non-SCC DFTB (tight binding) predicts that zinc-blende silicon carbide has an energy relative to the R3m structure of -7.18 meV/atom.